First-principles data

When TaMo₈ (space group I4/mmm) (at p = 3 GPa) is calculated with r2SCAN, the calculated VBM–CBM gap is 0.0 eV.
We ran PBEsol on WInO4 (space group P-3m1) (-1% biaxial strain in the (10-10) plane) and found that its calculated VBM–CBM gap is 3.4 eV.
When SnGe5 (space group P21/m) is calculated with v2-sregTM, the calculated VBM–CBM gap is 0.0 eV.
We ran r2SCAN on NbPdSi (space group Pnma) (+1% isotropic strain within the (001) plane) and found that its calculated VBM–CBM gap is 0.0 eV.
We ran r2SCAN+D3(BJ) on ZnSnN₂ (space group R3m) (starting from the monoclinic Cm structure) and found that its calculated VBM–CBM gap is 0.0 eV.
When GaSbSe (space group Cm) (at p = 2 GPa) is calculated with HSE06, the calculated VBM–CBM gap is 1.5 eV.
We ran OFR2 on TiW₃C₂N₂ (space group P3m1) (at the lattice parameters of CrW₃C₂N₂) and found that its calculated VBM–CBM gap is 0.0 eV.
When ordered Hg₀.₆Zn₀.₄S (space group I-4m2) is calculated with MS-PBEl, the calculated VBM–CBM gap is 0.5 eV.
When Cr₆NiPt (space group Pm-3) is calculated with r2SCAN, the calculated VBM–CBM gap is 0.0 eV.
When PtAg₃Cu₄ (space group Pmm2) is calculated with r2SCAN, the calculated VBM–CBM gap is 0.0 eV.
When UCoGa₅ (space group P4/mmm) is calculated with PBEsol+SOC, the calculated VBM–CBM gap is 0.0 eV. Experimentally, it has a band gap of 0 eV (a metal, no gap).
When Sr₄GaSi₃ (space group Pmm2) (under uniaxial strain of +1% in the [001] direction) is calculated with MS2, the calculated VBM–CBM gap is 0.0 eV.
We ran HSE06+D3 on Ge20H46N2O2Zn2 (space group P-1) and found that its calculated VBM–CBM gap is 3.9 eV.
When chalcopyrite CdSnP₂ (space group I-42d) (+3% isotropic strain within the (001) plane) is calculated with HSEsol, the calculated VBM–CBM gap is 0.8 eV. When unstrained CdSnP2 (chalcopyrite, I-42d) is measured, the band gap is 1.17 eV (direct, lowest interband transition A).
When W₃Hf₂Ta₃C₈ (space group P2/m) is calculated with HSE12s, the calculated VBM–CBM gap is 0.0 eV.
When Ni₂In₃Bi (space group Fmm2) is calculated with WC, the calculated VBM–CBM gap is 0.0 eV.
When MgSnSe₂ (space group C2/m) is calculated with LAK, the calculated VBM–CBM gap is 0.6 eV.
When HfV₂In (space group P4/mmm) is calculated with r2SCAN (remark: not the ground state; doubtful), the calculated VBM–CBM gap is 0.0 eV.
We ran HSE06+D3(BJ) on C₁₂H₁₆Cl₂AuN₄O₂ (space group P-1) (-0.8% isotropic strain within the (001) plane) and found that its calculated VBM–CBM gap is 0.0 eV.
We ran PBEsol on NaAg₃TiTe₄ (space group P-43m) and found that its calculated VBM–CBM gap is 1.1 eV.
When C30H32N2O2 (space group P-1) (at 1 GPa) is calculated with r2SCAN+D4, the calculated VBM–CBM gap is 0.8 eV.
We ran PBEsol+DMFT on MnFe3PtNi (space group Pmm2) and found that its calculated VBM–CBM gap is 0.0 eV.
When Al₅N₃PAs (space group Imm2) (-0.5% isotropic strain within the (010) plane) is calculated with HSE06, the calculated VBM–CBM gap is 0.5 eV.
We ran TM on LaIrSn₂ (space group Cmcm) and found that its calculated VBM–CBM gap is 0.0 eV.